Calculated properties

Within r²SCAN, a Zn atom (with a share of the trapped electrons; neighbours O at 1.90 and 2.13 Å; nearest metal Zn at 2.38 Å; 1.71 Å from the defect) at an O vacancy with one H 4.0 Å away (charge -1; as H on metal; the missing O was bonded to 1 Ga and 2 Zn; the metals nearest to the vacant site are Zn at 1.4 Å, Zn at 1.7 Å, Ga at 2.1 Å, Ga at 3.1 Å and Zn at 3.2 Å) in amorphous Ga-Zn oxide (Ga:Zn = 1:2) (remark: such values missed their lab check; a learned potential made the glass; metals trap two of the electrons, and in HSE06 such forms are almost never as stable as charge +1; the sign means little, as η is near 1) is found to have a quadrupole coupling C_Q of ⁶⁷Zn of 41.5 MHz and a field-gradient asymmetry η of 0.92.
Within HSE06 on r2SCAN geometries, a Zn atom (bonded to 4 O and 1 H; to 4 O without the defect; 2.07 Å from the defect) at an O vacancy holding one H (charge -1; as H on metal; the missing O was bonded to 1 Ga and 2 Zn; nearest metals Zn at 1.6 Å, Ga at 1.6 Å, Zn at 2.6 Å, Zn at 2.7 Å and Zn at 3.4 Å) in a-InGaZnO (In:Ga:Zn = 2:1:1) (remark: such values missed their lab check; a learned potential made the glass; it may ionize in a larger cell; metals trap two of the electrons, and in HSE06 such forms are almost never as stable as charge +1; the sign means little, as η is near 1) is found to have a quadrupole coupling C_Q of ⁶⁷Zn of 16.9 MHz.
A Zn atom (bonded to 4 O at 1.90 to 2.00 Å) in a-InGaZnO (In:Ga:Zn = 5:1:6) (quenched structure 6, no defects) was studied in HSE06 on r2SCAN geometries (remark: such values missed their lab check; a learned potential made the glass), where its quadrupole coupling C_Q of ⁶⁷Zn equals -13.4 MHz.
A Zn atom (bonded to 4 O; to 5 O without the defect; 3.51 Å from the defect) at an O vacancy with one H 4.2 Å away (charge -1; as H on metal; the missing O was bonded to 1 Ga and 3 Zn; the metals nearest to the vacant site are Zn at 1.4 Å, Zn at 1.4 Å, Zn at 1.6 Å, Zn at 3.4 Å and Zn at 3.4 Å) in a-InGaZnO (In:Ga:Zn = 1:3:6) was studied in r²SCAN (remark: such values missed their lab check; a learned potential made the glass; metals trap two of the electrons, and in HSE06 such forms are almost never as stable as charge +1), where its quadrupole coupling C_Q of ⁶⁷Zn equals -26.4 MHz and its field-gradient asymmetry η equals 0.70.
A Zn atom (bonded to 4 O; 3.88 Å from the defect) at an O vacancy (charge +2; the missing O was bonded to 2 Ga and 1 Zn; nearest metals Ga at 2.0 Å, Ga at 2.4 Å, Zn at 2.7 Å, Ga at 3.5 Å and Ga at 3.7 Å) in amorphous oxide of Ga and Zn in the atomic ratio 1:1 was studied in LAK on r2SCAN geometries (remark: such values missed their lab check; a learned potential made the glass), where its quadrupole coupling C_Q of ⁶⁷Zn equals 28.4 MHz.
A Zn atom (bonded to 5 O; 2.97 Å from the defect) at an O vacancy holding one H (charge -1; as H on metal; the missing O was bonded to 2 Ga and 1 Zn; nearest metals Ga at 1.7 Å, Zn at 2.0 Å, Ga at 2.5 Å, Zn at 3.0 Å and Ga at 3.1 Å) in amorphous oxide of Ga and Zn in the atomic ratio 2:1 was studied in LAK on r2SCAN geometries (remark: such values missed their lab check; a learned potential made the glass; metals trap two of the electrons), where its quadrupole coupling C_Q of ⁶⁷Zn equals -15.7 MHz.
A Zn atom (bonded to 4 O at 1.91 to 2.05 Å) in amorphous oxide of Ga and Zn in the atomic ratio 1:5 (quenched structure 7, no defects) was studied in HSE06 on r2SCAN geometries (remark: such values missed their lab check; a learned potential made the glass), where its quadrupole coupling C_Q of ⁶⁷Zn equals 22.6 MHz.
A Zn atom (bonded to 4 O; 3.29 Å from the defect) at interstitial H (charge +1; as a hydroxyl; nearest metals Zn at 2.5 Å, Zn at 2.5 Å, Zn at 2.5 Å, In at 2.7 Å and In at 2.8 Å) in amorphous In-Zn oxide (In:Zn = 1:1) was studied in LAK on r2SCAN geometries (remark: such values missed their lab check; a learned potential made the glass; includes a lasting rearrangement of the glass), where its quadrupole coupling C_Q of ⁶⁷Zn equals 21.1 MHz.